gaseous FeBr2, name: iron dibromide
functional: ωB97X-D3(BJ)
energy of zero-point vibrations: 0.047 eV

gaseous Ti(SH)2⁺, doublet, cation of: bis(sulfanyl)titanium
functional: ωB97X-D3(BJ)
energy of zero-point vibrations: 0.474 eV
lowest harmonic frequency: 102 cm⁻¹
highest harmonic frequency: 2690 cm⁻¹

gaseous AlMe(NH3), name: ammine(methyl)aluminium
functional: ωB97X-D3(BJ)
energy of zero-point vibrations: 1.965 eV

gaseous Pd(O2CH)2, name: bis(formato)palladium
functional: ωB97X-D3(BJ)
energy of zero-point vibrations: 1.332 eV